formula; space group; case; functional; remark; result
tetragonal BaLa3Zn2; P4mm, tetragonal; -; HSE06 hybrid DFT; -; K0 28 GPa
rhombohedral ordered GeS0.4Se0.6; R-3m, rhombohedral; -; DFT-LDA; -; E_form -0.26 eV per atom
tetragonal ordered AlP0.8As0.2; I-4, tetragonal; -; r2SCAN meta-GGA; -; "D_calc 2.640 g cm⁻³; average nearest-neighbour interatomic distance 2.380 Å; lattice parameter a 8.723 Å; lattice parameter c 5.518 Å; average of the 4 shortest interatomic distances from the Al site 2.389 Å"
hexagonal AsCaIr; P-6m2, hexagonal; -; HSE06 hybrid DFT; doubtful: it includes the strain energy of another functional's geometry; E_form -0.76 eV per atom
cubic SiW; P2_13, cubic; -; DFT (PBEsol); -; V/N 14.2 Å^3/atom
SrPbF6; P312; on the lattice of SrSnF6; r2SCAN meta-GGA; -; computed direct band gap 4.689 eV
tetragonal B2CoLaRu; I-4m2, tetragonal; -; HSE06 hybrid DFT; -; computed E_gap 0.00 eV
HgZnTe2; P-4m2; -3% biaxial strain in the (001) plane; SOGGA11-X; -; computed direct band gap 2.523 eV
Na4Ag2PSb; Amm2; -; PET-OMat-S (machine-learned potential); -; min. optical phonon freq. at Γ (imag. as negative) 54.78 1/cm
rhombohedral CdSe4TeZn4; R3m, rhombohedral; -0.8% equibiaxial strain in (11-20); Stillinger-Weber (force field); -; min. optical phonon freq. at Γ (imag. as negative) 36.88 1/cm
monoclinic AlGa3N3Sb; Pm, monoclinic; -; DFT (PBEsol); -; density of states N(E) averaged over approximately EF ± 0.2 eV 0.190 states/eV per atom
Lu2IClBr4; P1; -; r²SCAN+D3(BJ); -; min. optical phonon freq. at Γ (imag. as negative) 42.17 1/cm
orthorhombic S; Cmcm, orthorhombic; 2 GPa; HSE06+D3; -; min. optical phonon freq. at Γ (imag. as negative) -54.40 1/cm
monoclinic AsBa4BiCd2Sb2; Pm, monoclinic; -; r2SCAN meta-GGA; -; min. optical phonon freq. at Γ (imag. as negative) 43.17 1/cm
trigonal Al2CaMgZn2; P-3m1, trigonal; in the BaMgZn2Al2 lattice; r2SCAN meta-GGA; -; ρ(300 K) 26.8 uOhm cm
RbCl2; I4/mmm; -; DFT (PBEsol); -; computed E_gap 2.58 eV